First-principles data

When the band of the O-H stretch of weakly hydrogen-bonded OH bonded to Si (2 modes per cell) at the reacting site after the step O-H* + HfCl4 → O-HfCl3* + HCl on Si0.5Ge0.5(100) with OH on the Si atom and H on the Ge atom of every dimer, alternating sides along the row (in-plane cell area of 1.2 nm²) is calculated with r2SCAN+rVV10 (remark: one random arrangement of the alloy; the product may have lower forms), the lowest harmonic frequency in the band is 3759 cm⁻¹ and the position of the band's highest-lying mode in the harmonic approximation is 3764 cm⁻¹.

We ran r2SCAN+rVV10 on the band of the Zr-O stretch of OH bonded to Zr (the lower in wavenumber of 2 such; 2 modes per cell) at the reacting site before the step Zr-O-H* + Hf(NMe2)4 → Zr-O-Hf(NMe2)3* + HNMe2 (earlier: ZrCl4 binds at O-H and loses Cl as HCl, then H2O replaces the grafted group's Cl with OH, releasing HCl (three times)) on OH-terminated α-cristobalite SiO2(101) with 4.9 single Si-OH groups per nm² (in-plane cell area of 1.6 nm²) (remark: such values missed their lab check in r2SCAN+rVV10; less sure, as it couples to atoms that were held) and found that its lowest harmonic frequency in the band is 549 cm⁻¹ and its position of the band's highest-lying mode in the harmonic approximation is 581 cm⁻¹.

When the band of the Si-N stretch of NH2 bonded to Si (2 modes per cell) at the reacting site after the step N-H* + Hf(NMe2)4 → N-Hf(NMe2)3* + HNMe2 on β-Si3N4(10-10) covered with NH2 (4.5 nm⁻²) and NH (4.5 nm⁻²) (in-plane cell area of 1.3 nm²) is calculated with r2SCAN+rVV10 (remark: such values missed their lab check in r2SCAN+rVV10; the product may have lower forms), the lowest harmonic frequency in the band is 808 cm⁻¹, the position of the band's highest-lying mode in the harmonic approximation is 818 cm⁻¹, the ω_harm for an E-field along the surface normal is 816 cm⁻¹ and the ν̃_harm for in-plane polarised light is 809 cm⁻¹.

When the band of the Al-O stretch of OH bonded to Al (mixed with the bend of OH bonded to Al; 3 modes per cell) at the reacting site before the step O-H* + Hf(NMe2)4 → O-Hf(NMe2)3* + HNMe2 on OH/H-terminated AlN(10-10) (one OH on each surface Al, one H on each surface N) (in-plane cell area of 0.9 nm²) is calculated with r2SCAN+rVV10, the lowest harmonic frequency in the band is 760 cm⁻¹ and the position of the band's highest-lying mode in the harmonic approximation is 787 cm⁻¹.

We ran r2SCAN+rVV10 on the band of the antisymmetric C-H stretch of CH3 bonded to Ge (2 modes per cell) at the reacting site before the step CH3* + H* → CH4(g) (at two bonded surface atoms (Ge-CH3 and Ge-H)) on otherwise H-covered Si(110) (1.3 nm² cell) and found that its lowest harmonic frequency in the band is 3129 cm⁻¹ and its position of the band's highest-lying mode in the harmonic approximation is 3152 cm⁻¹.

We ran r2SCAN+rVV10 on the band of the antisymmetric deformation of CH3 bonded to C (8 modes per cell) at the reacting site after the step SiH3(NiPr2) → SiH3* + NiPr2* on bare Ru(0001) (1.0 nm² cell) (remark: such values missed their lab check in r2SCAN+rVV10; the product may have lower forms) and found that its lowest harmonic frequency in the band is 1406 cm⁻¹ and its position of the band's highest-lying mode in the harmonic approximation is 1499 cm⁻¹.

When the band of the C-C stretch of CH bonded to two C and Ru (mixed with the bend of CH bonded to two C and Ru; the lower in wavenumber of 2 such; 5 modes per cell) at the reacting site after the step Ru(EtCp)2 → C14H17Ru* + H* (Ru(EtCp)2 dissociates at a C-H bond of an ethyl's CH3) on pristine Ir(111) slab (in-plane cell area of 1.0 nm²) is calculated with r2SCAN+rVV10 (remark: such values missed their lab check in r2SCAN+rVV10; the product may have lower forms), the lowest harmonic frequency in the band is 1349 cm⁻¹ and the position of the band's highest-lying mode in the harmonic approximation is 1410 cm⁻¹.

When the band of the rock of CH3 bonded to Si (the 2nd highest in wavenumber of 4 such; 2 modes per cell) at the reacting site after the step SiMe3(NMe2) → SiMe3* + NMe2* on bare InP(110) surface (in-plane cell area of 1.5 nm²) is calculated with r2SCAN+rVV10 (remark: the product may have lower forms), the lowest harmonic frequency in the band is 841 cm⁻¹, the position of the band's highest-lying mode in the harmonic approximation is 847 cm⁻¹, the ω_harm for an E-field along the surface normal is 846 cm⁻¹ and the ν̃_harm for in-plane polarised light is 841 cm⁻¹.

When the band of the antisymmetric deformation of SiH3 bonded to O (mixed with the O-Si stretch of SiH3 bonded to O; 2 modes per cell) at the reacting site after the step O-H* + SiH3(NSi2H6) → O-SiH3* + disilazane on hydroxylated (0001) surface of α-Al2O3 at a bridging OH coverage of 15.3 nm⁻² (in-plane cell area of 1.4 nm²) is calculated with r2SCAN+rVV10 (remark: such values missed their lab check in r2SCAN+rVV10; the product may have lower forms), the lowest harmonic frequency in the band is 953 cm⁻¹ and the position of the band's highest-lying mode in the harmonic approximation is 966 cm⁻¹.

When the band of the rock of CH3 bonded to Si (mixed with the antisymmetric Si-C stretch of CH3 bonded to Si; bend of SH bonded to Ge; the 2nd highest in wavenumber of 3 such; 2 modes per cell) at the reacting site after the step S-H* + SiMe3(NMe2) → S-SiMe3* + HNMe2 on 2×1-reconstructed (100) face of germanium with each row consisting of identically oriented SH–Ge–Ge–H dimers (in-plane cell area of 1.3 nm²) is calculated with r2SCAN+rVV10 (remark: the product may have lower forms), the lowest harmonic frequency in the band is 754 cm⁻¹ and the position of the band's highest-lying mode in the harmonic approximation is 759 cm⁻¹.

We ran r2SCAN+rVV10 on the band of the rock of CH3 bonded to Al (the higher in wavenumber of 2 such; 2 modes per cell) at the reacting site before the step O-H* + O-AlMe2* → (O)2AlMe* + CH4 (earlier: AlMe3 monomer binds at O-H and loses Me as CH4) on amorphous InGaZnO4 with 6.9 OH/nm² (in-plane cell area of 1.2 nm²) (remark: such values missed their lab check in r2SCAN+rVV10; one small patch, and a learned potential made the glass; noisy force constants) and found that its lowest harmonic frequency in the band is 695 cm⁻¹, its position of the band's highest-lying mode in the harmonic approximation is 708 cm⁻¹, its ω_harm for an E-field along the surface normal is 708 cm⁻¹ and its ν̃_harm for in-plane polarised light is 701 cm⁻¹.

We ran r2SCAN+rVV10 on the band of the C-H stretch of CH bonded to two C (2 modes per cell) at the reacting site after the step aniline → NHPh* + H* (aniline dissociates at a bond to H) on pristine Co(0001) slab (in-plane cell area of 0.8 nm²) (remark: such values missed their lab check in r2SCAN+rVV10; the product may have lower forms) and found that its lowest harmonic frequency in the band is 3056 cm⁻¹ and its position of the band's highest-lying mode in the harmonic approximation is 3082 cm⁻¹.

We ran r2SCAN+rVV10 on the band of the symmetric N-C stretch of CH3 bonded to N (4 modes per cell) at the reacting site after the step Hf(NMe2)4 → Hf(NMe2)3* + NMe2* on pristine Al(111) slab (in-plane cell area of 1.1 nm²) (remark: such values missed their lab check in r2SCAN+rVV10; the product may have lower forms) and found that its lowest harmonic frequency in the band is 905 cm⁻¹ and its position of the band's highest-lying mode in the harmonic approximation is 982 cm⁻¹.

When the band of the antisymmetric Ga-F stretch of F bonded to two Ga (4 modes per cell) on fluorinated β-Ga2O3(010), with 2.9 terminal F and 8.7 bridging F per nm² (in-plane cell area of 1.4 nm²) is calculated with r2SCAN+rVV10 (remark: such values missed their lab check in r2SCAN+rVV10; noisy force constants), the lowest harmonic frequency in the band is 542 cm⁻¹ and the position of the band's highest-lying mode in the harmonic approximation is 552 cm⁻¹.

When the band of the rock of CH2 bonded to C and Ga (3 modes per cell) at the reacting site after the step O-H* + GaEt3 → O-GaEt2* + C2H6 on hydroxylated monoclinic HfO2(-111) with terminal and bridging OH densities of 2.3 and 2.3 nm⁻² respectively (in-plane cell area of 1.3 nm²) is calculated with r2SCAN+rVV10 (remark: such values missed their lab check in r2SCAN+rVV10; the product may have lower forms), the lowest harmonic frequency in the band is 626 cm⁻¹ and the position of the band's highest-lying mode in the harmonic approximation is 674 cm⁻¹.

We ran r2SCAN+rVV10 on the band of the bend of CH bonded to two C and Ru (mixed with the C-C stretch of CH bonded to two C and Ru; the 4th highest in wavenumber of 6 such; 2 modes per cell) at the reacting site after the step RuCp2 → Ru(C5H5)* + C5H5* on pristine W(110) slab (in-plane cell area of 1.1 nm²) (remark: such values missed their lab check in r2SCAN+rVV10; the product may have lower forms) and found that its lowest harmonic frequency in the band is 1015 cm⁻¹ and its position of the band's highest-lying mode in the harmonic approximation is 1023 cm⁻¹.